Computed values

We ran r²SCAN+rVV10 on hexagonal IrSCl (P6_3mc) and found that its ΔHf is -0.58 eV per atom.
We ran r²SCAN on tetragonal Ba8Ni2Cd7 (I4/mmm) and found that its ΔHf is -0.20 eV per atom.
When tetragonal Sr3Co2Rh4Si6 (I-4m2) is calculated with r²SCAN, the ΔHf is -0.79 eV per atom.
We ran r²SCAN on MgCo2 (Fd-3m) and found that its ΔHf is 0.02 eV per atom.
We ran r²SCAN+D4 on triclinic (As4S4)2(SCl2) (P1) and found that its ΔHf is -0.15 eV per atom.
When La3S3Cl (R3c) is calculated with r²SCAN, the ΔHf is -2.40 eV per atom.
We ran HSEsol on trigonal CaCu2TeBr2 (P-3m1) and found that its ΔHf is -1.11 eV per atom.
We ran r²SCAN+U+rVV10 on FeMoCl6 (P2) and found that its ΔHf is -1.15 eV per atom.
When Cu5O2(AsO4)2 (P-1) is calculated with r²SCAN, the ΔHf is -0.99 eV per atom.
When EuOS (Cmce) is calculated with r²SCAN, the ΔHf is -2.39 eV per atom.
When hexagonal Cs2HgZnF6 (P-6m2) is calculated with r²SCAN+rVV10, the ΔHf is -2.54 eV per atom.
We ran r²SCAN+D4 on triclinic PaXeF9 (P-1) and found that its ΔHf is -2.50 eV per atom.
We ran GGA-PBE on tetragonal La2ZnSb4 (P-4m2) and found that its ΔHf is -0.80 eV per atom.
When CuCrO4 (P4/nmm) is calculated with r²SCAN+U, the ΔHf is -1.30 eV per atom.
When Cu3Cl4 (P21/c) is calculated with r²SCAN, the ΔHf is -0.65 eV per atom.
When AgCu2PS4 (Pmn21) is calculated with r²SCAN, the ΔHf is -0.34 eV per atom.